Task: estimate the r2SCAN molecular dynamics result for one impact of a neutral 25 eV Xe atom on initially clean Si(100)-p(2×2) buckled-dimer surface with Cl at a coverage of 10.2 × 10¹⁴ cm⁻² (normal incidence, b = 1.55 Å and 1.81 Å to Cl atoms at 0.7 Å and 1.9 Å below the top respectively, Ts = 0 K, depth counted from the highest atom of the host, positive below) (remark: one trajectory, not a mean).
Answer: instantaneous depth of the bombarding particle 1.3 fs into the trajectory -3.10 Å, instantaneous depth of the bombarding particle 11.6 fs into the trajectory -2.48 Å, instantaneous depth of the bombarding particle 22.3 fs into the trajectory -1.83 Å, instantaneous depth of the bombarding particle 33.3 fs into the trajectory -1.18 Å, instantaneous depth of the bombarding particle 44.9 fs into the trajectory -0.54 Å and instantaneous depth of the bombarding particle 57.9 fs into the trajectory 0.09 Å

Q: What does r2SCAN molecular dynamics give for one impact of a neutral 50 eV Ar atom on β-Si3N4(0001) with 6.0 NH2 and 6.0 NH per nm² after 6.0 NH2 per nm² were exchanged for Cl (normal incidence, aimed 0.1 Å from the highest Si atom, on a line passing 1.00 Å from an Cl 1.7 Å above the top and 0.10 Å from an Si 0.1 Å below the top, slab at 0 K, depths below the host's highest atom, negative above it) (remark: one trajectory, not a mean)?
A: The instantaneous depth of the bombarding particle 0.8 fs into the trajectory is -5.25 Å, the instantaneous depth of the bombarding particle 5 fs into the trajectory is -4.60 Å, the instantaneous depth of the bombarding particle 9.2 fs into the trajectory is -3.96 Å, the instantaneous depth of the bombarding particle 13.4 fs into the trajectory is -3.32 Å, the instantaneous depth of the bombarding particle 18.8 fs into the trajectory is -2.62 Å and the instantaneous depth of the bombarding particle 25.3 fs into the trajectory is -2.01 Å.